triclinic InGa2AsNSb (space group P1) / optB86b-vdW / density of states within about 0.4 eV of the Fermi level 0.076 states/eV per atom
tetragonal Ag2Cu2BiSb (space group P-4m2) / WC / density of states within about 0.4 eV of the Fermi level 0.366 states/eV per atom
tetragonal Zr3Sc3Ru2Pd4 (space group I4/mmm), under biaxial strain of +0.8% in the (110) plane / r²SCAN+SOC / density of states within about 0.4 eV of the Fermi level 0.637 states/eV per atom / energy relative to the unstrained cell 1.883 meV/atom / mean in-plane stress, positive in tension 1.890 GPa
trigonal NbSn3S8 (space group P-3m1) / BEEF-vdW / density of states within about 0.4 eV of the Fermi level 0.304 states/eV per atom